Task: estimate the B3LYP-D4/C-PCM result for the second transition state in the aqueous oxidation of the Ge-Ge bond of Ge(GeH3)(OH)2-GeH3 (a cluster model of germanium) by peracetic acid with HF (3 further explicit waters, etchant at 1 mol/L, its parts already together, multistep oxidation; at this point: 2 Ge-O bonds form, Ge-Ge breaks and O-O breaks).
Answer: Ge-Ge distance (bond to the leaving group) 2.575 Å, magnitude of the imaginary frequency 492 cm-1, Ge-O distance (forming bond) 3.251 Å and angle between the forming bond and the bond to the leaving group 89 degrees

Task: estimate the r²SCAN+rVV10 result for Ir ad-cluster of 5 atoms on Ru(0001) (most stable cluster geometry obtained, surface reaction not included) (remark: this method missed its lab check; a larger cell may hold a lower, longer shape).
Answer: binding energy per atom against isolated adatoms (positive if bound) 0.56 eV, energy to detach one atom as an isolated adatom 1.01 eV, energy per atom relative to the bulk metal 0.88 eV, binding energy per atom against free atoms (positive if bound) 6.70 eV and energy to split into adsorbed clusters of 3 and 2 atoms 1.30 eV

Task: estimate the HSE06 result for a vacancy of O in HfO2 (Pca21) (charge -1, spin 1/2, on the O site with 4 Hf at a mean 2.18 Å, about C1 symmetry, nucleus: Hf with 6 O at 2.10 to 2.22 Å, 3.31 Å from the atom with the most spin) (remark: hardly checked against measurements for such a metal; the electron may be partly the host's own; the orbital term is left out, and may be large; the isotropic part lacks core polarization).
Answer: isotropic ¹⁷⁷Hf hyperfine coupling a -20.5 MHz and axial ¹⁷⁷Hf hyperfine coupling b (A∥ = a + 2b) 5.31 MHz

Q: What does ωB97M-V//PBE0-D3(BJ) in PySCF give for the gas-phase reaction B(OH)3 → B(OH)2 + OH (remark: not checked against measurements)?
A: The bond dissociation enthalpy at 298 K is 617.8 kJ/mol.

Q: What does RPBE on rescaled r²SCAN geometries give for fluorine trapped by the titanium vacancy in TiAl (titanium monoaluminide) (P4/mmm, No. 123) (remark: not checked against measurements; run without spin, though r2SCAN would give the crystal moments)?
A: The log10 of the vacancies per host atom needed to trap half of the F (100 °C) is -15.8, the log10 of the vacancies per host atom needed to trap half of the F (400 °C) is -9.3 and the log10 of the vacancies per host atom needed to trap half of the F (800 °C) is -6.2.

Task: estimate the optB88-vdW//r²SCAN+rVV10 result for the reaction HCOOH → CH2O2(CH3)* (in which the surface's Si-C bond parts, with what it took from the surface in brackets) on methylated amorphous SiO2 (a model of SiOCH), with 2.8 Si-CH3 and 1.4 OH per nm² (1.45 nm² cell) (remark: not checked against measurements; one patch of a glass that a learned potential made; the slab may have a lower form).
Answer: reaction energy (from the separated reactants to the adsorbed products) -1.08 eV

Q: What does rev-vdW-DF2 on r²SCAN+rVV10 geometries give for one NO molecule in OSG network (SiCOH) of composition Si₂₇C₁₈O₄₅H₅₄ with 1.5 silicon atoms per CH3 group (deepest energy well in a single cell, centered 2.6 Å from the closest atom of the undisturbed matrix, with a closest contact of 2.54 Å between O and H) (remark: not checked against measurements; the glass is a bond-switching model; the search can miss sites where the gas takes an electron or reacts)?
A: The solution energy (from the free gas, negative if bound) is -0.21 eV.

Q: What does LAK on r²SCAN geometries give for an In atom (bonded to 6 O; 3.88 Å from the defect) at an O vacancy holding two H (charge +2; as one H on metal and a hydroxyl; the missing O was bonded to 2 In and 1 Zn; nearest metals In at 2.1 Å, Zn at 2.1 Å, In at 2.2 Å, Ga at 2.9 Å and Zn at 3.4 Å) in amorphous InGaZnO₄ generated with a cooling rate of 3 K/ps (remark: such values missed their lab check, which had only other elements; a learned potential made the glass)?
A: The quadrupole coupling C_Q of ¹¹⁵In is 204 MHz.

Q: What does r2SCAN give for the vacancy-hydrogen pair (V_As–Hᵢ) in zinc-blende gallium(III) arsenide (F4̄3m, No. 216) (q = +2) (remark: such values missed their lab check; one k-point can split like atoms by about 0.3 eV)?
A: The initial-state As 3d binding-energy shift from the perfect crystal (mean over 3 atoms 3.7 Å from the defect's centre) is 0.33 eV, the initial-state As 3d binding-energy shift from the perfect crystal (mean over 5 atoms 4.1 Å from the defect's centre) is 0.57 eV and the initial-state As 3d binding-energy shift from the perfect crystal (mean over 3 atoms 4.3 Å from the defect's centre) is 0.62 eV.

Task: estimate the HSE06 result for a magnesium–oxygen divacancy (V_Mg–V_O) in B1 magnesia (charge -1, spin 1/2, about C4v symmetry, nucleus: O with 6 Mg at 2.09 to 2.11 Å, 4.67 Å from the atom with the most spin, mean of 4 alike).
Answer: principal ¹⁷O hyperfine value (smallest in size) -1.34 MHz, principal ¹⁷O hyperfine value (middle in size) -1.36 MHz, principal ¹⁷O hyperfine value (largest in size) -1.82 MHz and core-polarization part of the isotropic ¹⁷O hyperfine coupling 0.06 MHz

Q: What does rev-vdW-DF2 on r²SCAN+rVV10 geometries give for one Rh atom on free-standing monolayer 1H-WS2 with two neighbouring S vacancies in the upper face (remark: not checked against measurements)?
A: The barrier to pass through the sheet from where it lands (from above) is 3.83 eV and the barrier to pass through the sheet from where it lands (from below) is 1.90 eV.

Q: What does ωB97M-V/SMD//B3LYP-D4 with no outer waters give for aqueous [TeO(HO2)2(OH)3]⁻ (octahedral, singlet, ligand bound by 2 O, protonated at O ×2; ligand, in any protonation state: peroxide)?
A: The intrinsic atomic orbital charge on Te is 2.73 e, the mean intrinsic atomic orbital charge per HO2 ligand is -0.58 e, the intrinsic atomic orbital charge on the oxo ligand is -1.09 e, the mean intrinsic atomic orbital charge per hydroxide ligand is -0.49 e and the intrinsic atomic orbital charge on the most positive H is 0.425 e.

Q: What does r²SCAN molecular dynamics give for the C primary knock-on atom (PKA) in SiC (carborundum) (F4̄3m, No. 216) (PKA coordinated by 4 Si, 184-atom supercell, 0 K, recoil direction [0.32 -0.48 1], 26° from the direction to a bonded neighbor, impact parameter 0.8 Å with the Si atom 1.7 Å ahead, single trajectory, PKA energy 39.1 eV)?
A: The potential energy over the perfect crystal's (at 24.53 fs) is 22.73 eV, the potential energy over the perfect crystal's (at 36.09 fs) is 27.60 eV, the potential energy over the perfect crystal's (at 53.63 fs) is 29.20 eV, the potential energy over the perfect crystal's (at 81.19 fs) is 21.94 eV, the potential energy over the perfect crystal's (at 121.27 fs) is 24.20 eV and the potential energy over the perfect crystal's (at 182.28 fs) is 22.70 eV.

Task: estimate the PBEsol on r²SCAN+rVV10 geometries result for a free-standing (100) film of 6 cation layers cut from body-centred tetragonal (P42/mnm) GaN (indexed on a 5.5 × 5.5 × 3.2 Å cell, bare) (remark: not checked against measurements).
Answer: surface energy (mean of both faces) 1.21 J/m², energy relative to the bulk wurtzite (P63mc) phase 333.7 meV per cation, energy of the crystal that it was cut from relative to the bulk wurtzite (P63mc) phase 114.1 meV per cation and magnitude of the difference between its faces' vacuum levels 0.00 eV

Q: What does LDA on r²SCAN+rVV10 geometries give for a polar o-phase (Pca21) ZrO₂ (111) film with 5 layers of metal ions and vacuum on both sides (polar axis: c, adsorbed HF: 4 per face, cell area: 46 Å²) (remark: not checked against measurements; includes the effect of the field from its faces' net charge)?
A: The excess energy per surface area (mean of both faces, relative to the crystal and free HF at 0 K) is -1.063 J/m², the energy relative to the bulk monoclinic (P21/c) phase and free HF at 0 K is -263.5 meV per cation and the energy change from the bare film (per HF taken up, negative if favorable) is -1.854 eV.

Task: estimate the ωB97M-V//ωB97X-D3(BJ) result for IrF₂(OH)⁻(g) → IrF₂⁻(g) + OH(g) (remark: not checked against measurements).
Answer: dissociation energy at 0 K 2.59 eV